First-principles data

Compound, Space group, Case, Functional, Remark, Magnetization M [Bohr magnetons per atom]
rhombohedral FeIr2Pd (11-20) surface, R-3m, 5.4 Å thick film, r2SCAN meta-GGA, -, 0.80
LaY5Ir2O14, C2/m, -, DFT (PBEsol), -, 0.17
tetragonal CoAg2Al2, I4mm, -, DFT (PBEsol), -, 0.07
monoclinic CaFeO2Cl (100) surface, C2/m, 4.7 Å thick film, DFT (PBEsol), not the ground state, 0.70